optPBE-vdW predicts that Ni1 Ta8 [I4/mmm, no. 139] has a density of states within about 0.2 eV of the Fermi level of 0.880 states/eV per atom.

HSE12s predicts that a (010)-oriented Co2 La1 Zn5 surface [Immm, no. 71] (d_slab = 3.6 Å) (remark: doubtful) has a density of states within about 0.2 eV of the Fermi level of 0.511 states/eV per atom.

HSEsol predicts that a (110)-oriented Co3 Ga4 Mn1 surface [P4/mmm, no. 123] (d_slab = 7.9 Å) has a density of states within about 0.2 eV of the Fermi level of 0.213 states/eV per atom, a spin polarisation near the Fermi level of 3.94 % and a largest spin moment on one atom of 4.011 μB.

HSE06 predicts that Mo1 Pt1 [P4/mmm, no. 123] has a density of states within about 0.2 eV of the Fermi level of 0.613 states/eV per atom and a mean Fermi velocity of 5.470 10⁵ m/s.

PBEsol gives a film with its surfaces parallel to the (010) planes of Al1 Ce2 Ru2 (thickness ≈ 10 Å, Lu substituted for the outermost Ce) (remark: doubtful: the cells may differ in a second way, such as a distortion that only some of them made, so their differences needn't come from the stated change) a density of states within about 0.2 eV of the Fermi level of 1.005 states/eV per atom.

r2SCAN+D4 predicts that Ag1 Sr8 [I4/mmm, no. 139] has a density of states within about 0.2 eV of the Fermi level of 1.031 states/eV per atom.

HSE06 gives Au4 Ru1 Sc5 [P4/mmm, no. 123] a density of states within about 0.2 eV of the Fermi level of 0.455 states/eV per atom.

HSE06 gives a (110)-oriented Cr1 N5 Ti2 Zr2 surface [I4/mmm, no. 139] (d_slab = 6.6 Å) a density of states within about 0.2 eV of the Fermi level of 0.194 states/eV per atom, a spin polarisation near the Fermi level of -6.77 % and a largest spin moment on one atom of 3.264 μB.